First-principles data

monoclinic HfO2 [P21/c], Sr on Hf's site next to Ti on Hf's site, charge -1, spin 1/2, about C1 symmetry, nucleus: Hf with 7 O at 2.02 to 2.30 Å, 2.13 Å from the atom with the most spin
functional: HSE06
remark: this charge is never the stable one; the isotropic part lacks core polarization
smallest-magnitude principal value of the ¹⁷⁷Hf hyperfine tensor: -9.83 MHz
¹⁷⁷Hf principal hyperfine coupling constant (middle by magnitude): -11.7 MHz
largest-magnitude principal value of the ¹⁷⁷Hf hyperfine tensor: -12.4 MHz